DFT results

When CuMg4O2(AsO4)2 (P-1) is calculated with r2SCAN+U, the crystal density is 3.76 g/cm^3 and the energy relative to the most stable decomposition products is 71 meV per atom.